When ordered Hg0.2Zn0.8Se0.2S0.6Te0.2 (Pm, No. 6) is calculated with PET-OMat-S+D3(BJ) (machine-learned potential), the highest Γ-point phonon frequency of the simulation cell is 321.4 cm-1 and the energy of mixing ΔE_mix (reference states: HgZn4Se4Te and HgZn4S4Te, both in space group R3m) is 7.852 meV atom⁻¹.
When BaInGaO4 (Imma, No. 74) is calculated with DFT-PBEsol, the highest Γ-point phonon frequency of the simulation cell is 632.8 cm-1.
When ordered In0.5Ga0.5Te0.75S0.25 (Fmm2, No. 42) is calculated with DFT-PBEsol, the highest Γ-point phonon frequency of the simulation cell is 333.9 cm-1.
When ordered InSe1.25S0.75 (Cm, No. 8) is calculated with r²SCAN+D3(BJ), the highest Γ-point phonon frequency of the simulation cell is 379.9 cm-1 and the energy of mixing ΔE_mix (reference states: InSe2 and InS2, both in space group C2/m) is 13.18 meV atom⁻¹.
When CaZnCl4 (I41/a, No. 88) is calculated with PBEsol+D3(BJ), the highest Γ-point phonon frequency of the simulation cell is 312.2 cm-1.
When Ta3Nb2Te4 (Cm, No. 8) is calculated with MACE-MPA-0 (machine-learned potential), the highest Γ-point phonon frequency of the simulation cell is 194.1 cm-1.
We ran DFT-PBEsol on Mg2AgGaSe2S2 (Fmm2, No. 42) and found that its highest Γ-point phonon frequency of the simulation cell is 350.2 cm-1, its median energy of optical excitations is 5.655 eV and its energy of mixing ΔE_mix (reference states: Mg2AgGaS4 and Mg2AgGaSe4, both in space group I-42m) is 5.126 meV atom⁻¹.
When Ti2WCo3AlGe2 (Pm, No. 6) is calculated with PET-OMat-S (machine-learned potential), the highest Γ-point phonon frequency of the simulation cell is 400.4 cm-1.
We ran PET-OMat-S (machine-learned potential) on ordered V2Mo0.25W0.75Ni (I4/mmm, No. 139) and found that its highest Γ-point phonon frequency of the simulation cell is 317.4 cm-1.
When La2ScAlO6 (R-3) is calculated with DFT-PBEsol, the highest Γ-point phonon frequency of the simulation cell is 720.0 cm-1.
When ScAg3AsPO8 (Cm, No. 8) is calculated with SevenNet-l3i5 (machine-learned potential), the highest Γ-point phonon frequency of the simulation cell is 1026 cm-1.
When Pd3PtNi4Sn8 (I4mm, No. 107) is calculated with PET-OMat-S (machine-learned potential), the highest Γ-point phonon frequency of the simulation cell is 206.2 cm-1.
We ran PET-MAD-S 1.6 (machine-learned potential) on Zn3Ta2NbF18 (Immm, No. 71) and found that its highest Γ-point phonon frequency of the simulation cell is 634.5 cm-1.
When Ba3Sr3Mg3Zn2HgN3 (Pmmm) is calculated with PET-OMat-S (machine-learned potential), the highest Γ-point phonon frequency of the simulation cell is 540.8 cm-1 and the energy of mixing ΔE_mix (reference states: BaSrMgZnN and BaSrMgHgN, both in space group Pmmm) is -0.102 meV atom⁻¹.
When Zr2AsN (P4/mmm, No. 123) is calculated with PET-OMAD-S (machine-learned potential), the highest Γ-point phonon frequency of the simulation cell is 365.3 cm-1.
We ran PET-OMat-S (machine-learned potential) on Hf2TaMoNb2 (Imma) and found that its highest Γ-point phonon frequency of the simulation cell is 195.8 cm-1 and its energy of mixing ΔE_mix (reference states: HfTaNb and HfMoNb, both in space group P4/nmm) is 21.44 meV atom⁻¹.
We ran SevenNet-l3i5 (machine-learned potential) on ordered Cs0.5K1.5TeCl4I2 (P-4m2, No. 115) and found that its highest Γ-point phonon frequency of the simulation cell is 247.4 cm-1.
When SrPbGeSe4 (Ama2, No. 40) is calculated with PET-OMAD-S (machine-learned potential), the highest Γ-point phonon frequency of the simulation cell is 267.8 cm-1 and the energy of mixing ΔE_mix (reference states: Sr2GeSe4 and Pb2GeSe4, both in space group Ama2) is -11.46 meV atom⁻¹.
We ran DFT-PBEsol on Sr2NH (P-3m1, No. 164) and found that its highest Γ-point phonon frequency of the simulation cell is 708.5 cm-1.
When SnPb3Se2Te2 (Fmm2, No. 42) is calculated with PET-OMat-S (machine-learned potential), the highest Γ-point phonon frequency of the simulation cell is 117.9 cm-1 and the energy of mixing ΔE_mix (reference states: Pb2SeTe and Sn2SeTe, both in space group Pmm2) is 0.857 meV atom⁻¹.
We ran MACE-MPA-0 (machine-learned potential) on LaLuGa2O6 (R32, No. 155) and found that its highest Γ-point phonon frequency of the simulation cell is 671.9 cm-1.
When Sn2SiSe3S (Cm, No. 8) is calculated with PET-OMAD-S (machine-learned potential), the highest Γ-point phonon frequency of the simulation cell is 450.2 cm-1.
When Sb2Si2O7 (C2/m, No. 12) is calculated with SevenNet-0+D3(BJ) (machine-learned potential) (remark: doubtful: it relaxed to a cell whose proportions differ from the given one's by over 8%), the highest Γ-point phonon frequency of the simulation cell is 1002 cm-1.
When ordered Na1.5Li0.5CO3 (P-6m2, No. 187) is calculated with DFT-PBEsol, the highest Γ-point phonon frequency of the simulation cell is 1449 cm-1.
When Cs3TaS2Se2 (Fmm2, No. 42) is calculated with MACE-MPA-0 (machine-learned potential), the highest Γ-point phonon frequency of the simulation cell is 404.9 cm-1.
We ran PET-OMat-S (machine-learned potential) on Ca2Y4Ag3 (Amm2, No. 38) and found that its highest Γ-point phonon frequency of the simulation cell is 210.6 cm-1 and its energy of mixing ΔE_mix (reference states: Ca2Ag and Y2Ag, both in space group P-62m) is 68.66 meV atom⁻¹.
We ran SevenNet-0 (machine-learned potential) on Cs2CuMnI6 (I4/mmm) and found that its highest Γ-point phonon frequency of the simulation cell is 241.2 cm-1.
When ordered LaSe0.5S0.5 (P4/mmm, No. 123) is calculated with PET-OMat-S (machine-learned potential), the highest Γ-point phonon frequency of the simulation cell is 219.2 cm-1 and the energy of mixing ΔE_mix (reference states: LaS and LaSe, both in space group Fm-3m) is 19.65 meV atom⁻¹.
When ordered Hf2Zr0.5Ti0.5N2O3 (Cm, No. 8) is calculated with MACE-MPA-0+D3(BJ) (machine-learned potential), the highest Γ-point phonon frequency of the simulation cell is 682.4 cm-1 and the energy of mixing ΔE_mix (reference states: Hf2TiN2O3 and Hf2ZrN2O3, both in space group Amm2) is 4.863 meV atom⁻¹.
When Sr5Nb2V2O15 (P3m1, No. 156) is calculated with PET-OMAD-S (machine-learned potential), the highest Γ-point phonon frequency of the simulation cell is 863.7 cm-1.
When Cs3TlGa2O6 (C2/m, No. 12) is calculated with SevenNet-0 (machine-learned potential), the highest Γ-point phonon frequency of the simulation cell is 459.0 cm-1 and the energy of mixing ΔE_mix (reference states: CsTlO2 and CsGaO2, both in space group R-3m) is 6.955 meV atom⁻¹.
We ran PET-OMAD-S (machine-learned potential) on hexagonal SrNiO3 and found that its highest Γ-point phonon frequency of the simulation cell is 664.4 cm-1.